DFT results

With r²SCAN + T-matrix and Boltzmann transport, we obtain for platinum substituting for carbon in zinc-blende carborundum (electrically neutral) (remark: this method missed its lab check) a threshold defect concentration (lowering the lattice thermal conductivity at 300 K by 10%) of 1.7e+18 cm⁻³ and a threshold defect concentration (lowering the lattice thermal conductivity at 300 K by 50%) of 3.1e+19 cm⁻³. Calculations on the oxygen monovacancy (V_O) in ZnInGaO₄ (IGZO) in R3m (defects of charge +2 on oxygen sites surrounded by 1 Zn and 3 In, ordered structural model, phonon scattering by carriers ignored, mean over crystal directions) with HSE06 (partly with r²SCAN force constants) + T-matrix and Boltzmann transport (remark: the same calculation in r2SCAN missed its lab check on dopants that give free carriers; the defect's scattering is probably a little low; the real, disordered material conducts heat much less well; a lower structure may have been missed; this charge state may not be the stable one) yield a threshold defect concentration (lowering the lattice thermal conductivity at 300 K by 10%) of 4.2e+19 cm⁻³ and a threshold defect concentration (lowering the lattice thermal conductivity at 300 K by 50%) of 7.9e+20 cm⁻³. With PBEsol (partly with r²SCAN force constants) + T-matrix and Boltzmann transport, we obtain for Mo on Ga's site in zinc-blende GaP in F-43m (charge -1, no free-carrier scattering) (remark: the same calculation in r2SCAN missed its lab check on dopants that give free carriers; the defect's scattering is probably a little low; from a small supercell, whose images affect the defect strongly) a threshold defect concentration (lowering the lattice thermal conductivity at 300 K by 10%) of 1.8e+19 cm⁻³ and a threshold defect concentration (lowering the lattice thermal conductivity at 300 K by 50%) of 3e+20 cm⁻³. Calculations on W on B's site in cubic BAs in F-43m (charge -1, W relaxed off the site, like an interstitial beside a vacancy, no free-carrier scattering) with PBEsol (partly with r²SCAN force constants) + T-matrix and Boltzmann transport (remark: the same calculation in r2SCAN missed its lab check on dopants that give free carriers; rough, as its electronic state depends on the k-points; sensitive to a small gap between the defect's levels) yield a threshold defect concentration (lowering the lattice thermal conductivity at 300 K by 10%) of 2.1e+17 cm⁻³ and a threshold defect concentration (lowering the lattice thermal conductivity at 300 K by 50%) of 2e+18 cm⁻³.